Computed values

pristine TiN(100) after an uptake of 16.8 O atoms nm⁻², recoil ejection of O from the surface, 10.56 eV primary knock-on atom O, 3.24 Å deeper than the outermost atom, 2 O–Ti bonds to the slab, directed along the normal toward vacuum, 0.71 nm² cell, 0 K, one simulation | r²SCAN molecular dynamics | normal translational energy E_n of O at time 59.4 fs: 1.04 eV | normal translational energy E_n of O at time 74.39 fs: 0.99 eV | normal translational energy E_n of O at time 89.49 fs: 0.98 eV